Calculated properties

formula, case, theory, remark, gain in potential energy (at 14.8 fs) [eV], gain in potential energy (at 31.3 fs) [eV], gain in potential energy (at 50.8 fs) [eV], gain in potential energy (at 76.3 fs) [eV], gain in potential energy (at 109.3 fs) [eV], gain in potential energy (at 154.3 fs) [eV]
aminated m-HfO2(001) holding bridging NH2 and bridging OH at 3.8 and 3.8 per nm² respectively, "recoil ejection of Hf from the surface, θ = 0° kick along the outward normal to Hf, 12.29 eV, anchored by 5 Hf-O and 1 Hf-N bonds, 2.15 Å below the highest atom, 1.06 nm² cell, 0 K, single trajectory", r2SCAN molecular dynamics, "may be off, as the trajectory didn't conserve energy well", 1.89, 3.91, 5.76, 7.40, 8.40, 8.75